DFT results

At the DFT (r2SCAN) level, the nitrogen-on-oxygen substitutional defect in InGaZnO4 (amorphous, 270 K/ps cooling) (charge +1, as N bonded to an O, with O bonded to Ga at 2.08 Å, In at 2.23 Å, Ga at 2.32 Å, and N bonded to Ga at 1.86 Å, Zn at 2.08 Å, In at 2.17 Å) (remark: a learned potential made the glass) shows a O-N bond length of 1.544 Å, a highest harmonic wavenumber of the defect's atoms, with the host held of 769 cm-1, a Bader charge of that O of -0.92 e and a Bader charge of that N of -0.90 e.